At the r²SCAN level, Al₃Sc [Pm3̄m] (L12 structure, under a constant hydrostatic pressure of 8 GPa, in tension along [100], other stresses relaxed, stress and strain counted from the hydrostatic state) (remark: past the first instability in r2SCAN) shows a lowest phonon frequency at 17.5% tensile strain (small-supercell wavevectors, translational modes excluded, negative if imaginary) of -2.50 THz, a lowest phonon frequency at 20% tensile strain (small-supercell wavevectors, translational modes excluded, negative if imaginary) of -3.72 THz, a lowest phonon frequency at 22.5% tensile strain (small-supercell wavevectors, translational modes excluded, negative if imaginary) of -4.44 THz and a lowest phonon frequency at 25% tensile strain (small-supercell wavevectors, translational modes excluded, negative if imaginary) of -5.03 THz.